Calculated properties

* Fe2Pd3Ni (C2/m), (100) surface, 7.9 Å film: EAM (force field) surface energy 1.86 J/m2
* FeAlO4 (I41md): DFT (PBEsol) (remark: not the ground state) magnetic moment 0.50 μB/atom
* Hf2Ta2CN3 (P-3m1), (11-20) surface, 7.7 Å film: AM05 density of states within about 0.2 eV of the Fermi level 0.542 states/eV per atom
* C1 Hf1 N1 Ti1 (P4/mmm), (110) surface plane, 4.4 Å film: DFT (r2SCAN) work function 2.75 eV
* B4 Pu1 Ru1 (Cmmm): hybrid DFT (HSE06) (remark: not the ground state) magnetic moment 0.84 μB/atom
* Rh2Al5 (P63/mmc), Mg substituting for Rh (12-fold site), 1 in 8: DFT (r2SCAN) density of states within about 0.4 eV of the Fermi level 0.239 states/eV per atom
* InGaAlSb3 (Pm): r2SCAN+SOC calculated widest gap near the Fermi level 0.277 eV, calculated gap between filled and empty levels 0.277 eV
* Al1 Ta3 (Cmcm), (010) surface plane, 4.7 Å film: DFT (r2SCAN) work function 4.55 eV